r2SCAN predicts that AlSb (F-43m) with Ge on 3.12% of the Sb sites (5.4×10²⁰ cm⁻³) (periodic array of neutral dopants, at the undoped r2SCAN+rVV10 lattice, site symmetry -43m) (remark: not checked against measurements) has a mean nearest-neighbour distance of germanium of 2.475 angstrom, a Ge off-center displacement of 0.00 angstrom and a mean bond distance between the atom to be replaced and its first neighbours in the perfect host crystal of 2.667 angstrom.